First-principles data

Zr7TiN8 in P4/mmm, Nb replacing Zr (Nb_Zr) (site 2 of 3), substitution level 1/14; DFT-r2SCAN; a-axis lattice constant 6.417 Å; lattice parameter c 4.544 Å; doped-site bond distance d_avg, averaged over the 6 nearest neighbours 2.281 Å; atomic volume change ΔΩ/Ω0 -0.739 %
HfAuAl in P63/mmc; DFT-PBEsol; lowest Γ-point phonon frequency excluding acoustic modes (imaginary reported as negative) -63.96 cm-1
YGa6 in P4/nbm; vdW-DF3-opt1; near-Fermi-level density of states (DOS, window half-width ≈ 0.4 eV) 0.209 states/eV per atom
ScPt6Al in P4/mmm; DFT-r2SCAN; a-axis lattice constant 3.944 Å; lattice parameter c 7.835 Å
LaCo2Ga5(100) in Immm, 7.9 Å thin film; DFT (LDA) (remark: doubtful: it includes the strain energy of another functional's geometry); surface energy γ 1.51 J/m^2
hexagonal Ta2N in P-31m, Br replacing N (Br_N) (site 1 of 2), substitution level 1/9; PET-MAD-S 1.6 (machine-learned potential); energy of substitution 8.38 eV
RhAuIn4, (101)-oriented slab, slab thickness ca. 7 Å, Miller indices {111} referred to the underlying cubic lattice; DFT-PBEsol (remark: doubtful); near-Fermi-level density of states (DOS, window half-width ≈ 0.2 eV) 0.504 states/eV per atom
pyrochlore Gd2Ti2O7, La replacing Gd (La_Gd), substitution level 1/8; DFT-r2SCAN; total spin moment ms of the cell 49 Bohr magnetons; maximum local spin moment 6.897 Bohr magnetons